Ca2CuZn3 [R-3m, No. 166] / HSE06 hybrid DFT / density of electronic states g(E) within roughly 0.2 eV on either side of the Fermi level 0.470 states/eV per atom
Au3PSe4 [I-42m] / r2SCAN meta-GGA / V/N 24.5 A^3/atom
BaSn3Te4 [Pm-3m, No. 221] / MS-PBEl (remark: doubtful: it includes the strain energy of another functional's geometry) / formation energy -0.57 eV/atom
C2HfTi [R-3m, No. 166], constrained to the TiVC2 lattice / HSE06 hybrid DFT (remark: without LO-TO splitting) / highest optical phonon frequency at Γ 885 1/cm
MgSnF6 [R-3] / HSE06 hybrid DFT / theoretical band gap 7.77 eV
Ba2LaO6Zr [C2/m, No. 12], under an applied pressure of 12 GPa / GGA-PBEsol / lowest optical-branch frequency at the BZ center (negative for an imaginary mode) 61.93 1/cm
Zn4Se3SF4 [P1] / GGA-PBEsol / static dielectric constant ε0 6.5
Co2AlGe2 [P-3m1], +2% biaxial strain in the (0001) plane / vdW-DF2 / density of electronic states g(E) within roughly 0.2 eV on either side of the Fermi level 0.404 states/eV per atom / strain energy 5.148 meV/atom / average in-plane stress (tensile positive) 2.822 GPa
VW2MoSi8 [P4/mmm] / r2SCAN meta-GGA / V/N 13.2 A^3/atom
SrTiNb2O8 [C2/m] / HSE06 hybrid DFT / lowest optical-branch frequency at the BZ center (negative for an imaginary mode) 70.16 1/cm
LaO4V [I41/a, No. 88] / MACE-MPA-0 (machine-learned potential) / lowest optical-branch frequency at the BZ center (negative for an imaginary mode) 98.80 1/cm
HfPdZn4 [P6/mmm, No. 191] / r2SCAN meta-GGA / ρ(300 K) 18.0 uOhm cm
AlH6K2Li [Fm-3m, No. 225] / SevenNet-l3i5 (machine-learned potential) / formation energy -0.26 eV/atom
NbTaV [Imma, No. 74], shear strain of +3% between the [100] and [001] directions / HSE06 hybrid DFT (remark: without LO-TO splitting) / highest optical phonon frequency at Γ 317 1/cm
Al2CuTi3 [Pm, No. 6] / GGA-PBEsol (remark: without LO-TO splitting) / highest optical phonon frequency at Γ 363 1/cm
NSnTi2 [R3m, No. 160] / PET-OMat-S (machine-learned potential) / formation energy -1.09 eV/atom
SrLa3Al8 [P3m1] / HSEsol / theoretical band gap 0.00 eV
CrTa7 [Cmmm, No. 65] / optB88-vdW / V/N 17.4 A^3/atom
Ag2BaCaF2Te2 [P4mm, No. 99] / GGA-PBEsol / static dielectric constant ε0 16.8
BaGaPRh2 [Fmm2, No. 42] / r2SCAN meta-GGA / density of electronic states g(E) within roughly 0.4 eV on either side of the Fermi level 0.272 states/eV per atom / ω_max(Γ) of the simulation cell 375.7 1/cm
AgIrMg4Sn2 [P-6m2, No. 187] / MS-PBEl / V/N 20.2 A^3/atom
IrMgZn2 [P4/mmm, No. 123] / HSE06 hybrid DFT / single-crystal elastic constant C13 100.5 GPa / single-crystal elastic constant C33 174.6 GPa / single-crystal elastic constant C44 74.70 GPa / ν_VRH 0.314 / polycrystalline P-wave velocity 4.465 km/s / vt (polycrystal) 2.325 km/s
Cu2S3Sn [Imm2, No. 44] / HSE06 hybrid DFT / lowest optical-branch frequency at the BZ center (negative for an imaginary mode) 65.06 1/cm
GaO4V [Cmcm, No. 63] / HSE06 hybrid DFT / theoretical Eg^dir 4.804 eV
AuNiPb2 [P-3m1, No. 164], (10-10) in-plane biaxial strain of -3.6% / DFT-LDA / V/N 20.2 A^3/atom
C4GeSi3Ta2 [I-4m2, No. 119] / r2SCAN meta-GGA / theoretical band gap 0.00 eV
K4H4TeS3 [P1] / MACE-MPA-0+D3(BJ) (machine-learned potential) (remark: doubtful) / formation energy -0.71 eV/atom
Pb4S3Se2Sn [Imm2, No. 44] / r2SCAN meta-GGA / formation energy -0.62 eV/atom
GeNi3Si2Ti3 [P-62m, No. 189] / DFT-LDA / density of electronic states g(E) within roughly 0.2 eV on either side of the Fermi level 0.646 states/eV per atom
AuSi3Sr [Fmm2, No. 42] / optPBE-vdW / V/N 20.1 A^3/atom
As2Cs2Ga2O [C2/m, No. 12] / PBE0 / V/N 26.9 A^3/atom
BaCu4Pt [P-6m2, No. 187] / HISS+SOC / V/N 17.7 A^3/atom